When RuVNb [P4/nmm, No. 129] is calculated with r²SCAN, the elastic constant C11 is 374 GPa, the elastic constant C12 is 132 GPa, the elastic constant C13 is 180 GPa, the elastic constant C33 is 296 GPa, the elastic constant C44 is 43.2 GPa and the elastic constant C66 is 32.7 GPa.
When Mn4VNb3 [P4/mmm, No. 123] is calculated with r²SCAN, the Fermi-level DOS projected onto Nb 4d orbitals (per eV per Nb atom) is 0.45, the Fermi-level DOS projected onto V 3d orbitals (per eV per V atom) is 0.27 and the Fermi-level DOS projected onto Mn 3d orbitals (per eV per Mn atom) is 0.42.
We ran r²SCAN+rVV10 on SnN2Te2 [C2/m, No. 12] and found that its N(EF) is 0.24 per eV per atom.
We ran r²SCAN on V4ZnCu3O14 [P1, No. 1] and found that its shortest V–O distance is 1.65 Å, its shortest Cu–O distance is 1.89 Å and its shortest Zn–O distance is 1.98 Å.